{"compound": "interstitial N in the subsurface of Al-terminated Al3Ti(110)", "system": "N areal density 1.4 nm⁻², energetically preferred site in the top 2.15 Å of the solid", "method": "rev-vdW-DF2", "vibrational frequency of N in the fixed host (lowest of three modes) [cm⁻¹]": 250, "vibrational frequency of N in the fixed host (middle of three modes) [cm⁻¹]": 462, "vibrational frequency of N in the fixed host (highest of three modes) [cm⁻¹]": 583}
{"compound": "saddle point for N migration into the Cu(100) surface", "system": "N overlayer of 5.1 nm⁻² (3/cell), least-bound adatom between its lowest-energy sites at depth ≤ 2.15 Å and at 2.15–4.3 Å, the rest remaining on the surface", "method": "rev-vdW-DF2", "vibrational frequency of N in the fixed host (lower of two modes across the path) [cm⁻¹]": 500, "vibrational frequency of N in the fixed host (higher of two modes across the path) [cm⁻¹]": 541}
{"compound": "added nitrogen atom in amorphous Ta75Si25", "system": "single model cell, deepest site, distances to Ta of 2.09, 2.11, 2.17, 2.18, 2.26, 2.26 Å", "method": "r2SCAN", "remark": "a learned potential made the glass", "vibrational frequency of N in the fixed host (lowest of three modes) [cm⁻¹]": 456, "vibrational frequency of N in the fixed host (middle of three modes) [cm⁻¹]": 561, "vibrational frequency of N in the fixed host (highest of three modes) [cm⁻¹]": 653}